NbZrCN in P21/m by r2SCAN => phonon-limited resistivity at 300 K 28.3 μΩ cm
GaZr2Sb3 in P-4m2, sheared by +3.6% between the [100] and [001] axes by r2SCAN => density of states within about 0.2 eV of the Fermi level 0.345 states/eV per atom, energy relative to the unstrained cell 5.061 meV/atom, shear stress 2.001 GPa
SnPbZnMgS4 in P2/m by r2SCAN (remark: doubtful: the cell and its end members may not have kept one structure) => energy of mixing from Mg2PbSnS4 and Zn2PbSnS4 in the P2/m structure 5.843 meV/atom
Sn2CdBeSbAs3 in Cm, (001)-plane biaxial strain: -2.4% by PBEsol => energy relative to the unstrained cell 7.943 meV/atom, mean in-plane stress, positive in tension -2.089 GPa
Ni3Ir5Co in P31m by PBEsol+SOC => magnetic moment 0.24 μB per atom
Ti2IrN in R-3m by PBEsol => elastic constant C13 157.3 GPa, elastic constant C33 516.8 GPa, elastic constant C44 80.57 GPa, Drude plasma energy (mean over directions) 5.229 eV, Drude plasma energy (in the basal plane) 5.978 eV, resistivity times mean free path, ρλ (mean over directions) 7.999 10⁻¹⁶ Ω m²
HfPb2OS3 in Immm, at the lattice parameters of Ba2HfOS3 by HSE06 => mean distance to the nearest neighbour 2.580 Å, mean distance from the Pb site to its 9 nearest neighbours 3.274 Å
InCu5 in C2/m by r2SCAN (remark: without LO-TO splitting) => highest zone-center phonon 233 cm⁻¹
GaRuSr2 in R3m by rev-vdW-DF2 (remark: without LO-TO splitting) => highest zone-center phonon 233 cm⁻¹
IrCoCu2S4 in Pm by r2SCAN (remark: doubtful) => hole mass (harmonic mean over directions) 1.312 m_e
Na2AsH in I4mm by LDA => volume 20.2 Å³ per atom
CuRhHfSi2 in I-4m2 by r²SCAN+rVV10 => volume 14.4 Å³ per atom
AlZn in Cm by r2SCAN => phonon-limited resistivity at 300 K 4.3 μΩ cm
SnLaC in P4/nmm by HSE06 (remark: without LO-TO splitting) => highest zone-center phonon 497 cm⁻¹
Al3Pd2Co in P4/mmm by r2SCAN => density 7.339 g/cm³, mean distance to the nearest neighbour 2.562 Å, mean distance from Co to its 8 nearest neighbours 2.480 Å
MgCeSn in I4/mmm, +1% biaxial strain in the (100) plane by PBEsol => magnetic moment 0.30 μB per atom
Sn3Ge2Si in P3m1 by PBEsol => volume 28.0 Å³ per atom
Ca2CdSbBi in Cmc21, at the lattice parameters of Ca2MgSbBi by HSE06 => calculated band gap 0.69 eV
ZrScP2 in P4/mmm by HSE06 => elastic Debye temperature 540.2 K
ZnLi3 in P4/mmm by r2SCAN => density of states within about 0.2 eV of the Fermi level 0.403 states/eV per atom, Drude plasma energy (mean over directions) 6.993 eV, Drude plasma energy (in the basal plane) 7.308 eV, Drude plasma energy (along c) 6.318 eV, resistivity times mean free path, ρλ (mean over directions) 9.651 10⁻¹⁶ Ω m², resistivity times mean free path, ρλ (in the basal plane) 9.031 10⁻¹⁶ Ω m²
AuKC2 in P42/mmc, (001)-plane biaxial strain: +1.2% by HISS => calculated smallest direct gap 3.324 eV
BeSrSbH in P3m1 by TASK => electron effective mass 0.42 electron masses
Ti6N in P-31m, +0.5% biaxial strain in the (0001) plane by GFN1-xTB (tight binding) => energy relative to the unstrained cell 0.743 meV/atom, mean in-plane stress, positive in tension 1.395 GPa
Bi2CaSrBa2Br2 in R3m by r2SCAN => density 4.936 g/cm³, mean distance to the nearest neighbour 3.285 Å, lattice constant a 5.400 Å, lattice constant c 39.17 Å, mean distance from Ca to its 4 nearest neighbours 3.298 Å, mean distance from Sr to its 4 nearest neighbours 3.298 Å